RbCrTe2 (rubidium chromium telluride) (No. 166), elements: metals; r2SCAN+rVV10; energy of the cheapest swap of two unlike atoms: 2.77 eV